Computed values

PBEsol+DMFT run on Al2Co2Ti in I4/mmm, substitutional Sn on the Al site (Sn_Al), 1/10 substitution finished: largest local d moment surviving at long times in the paramagnet = 0.626 μB, largest instantaneous d-shell magnetic moment = 1.659 μB
PBEsol+DMFT run on Pd2PtNiS8 in C2/m finished: largest local d moment surviving at long times in the paramagnet = 0.037 μB, largest instantaneous d-shell magnetic moment = 1.106 μB
PBEsol+DMFT run on Ni3PtCo3 in P6_3/m, (0001) face, 6.1 Å thick film finished: largest local d moment surviving at long times in the paramagnet = 1.551 μB, largest instantaneous d-shell magnetic moment = 1.865 μB, m*/m_band = 3.961
PBEsol+DMFT run on ZnFe2Ba3O9 in P-3m1, substitutional K on the Ba site (K_Ba) (site 1 of 2), 1/6 substitution finished: largest local d moment surviving at long times in the paramagnet = 2.977 μB, largest instantaneous d-shell magnetic moment = 3.238 μB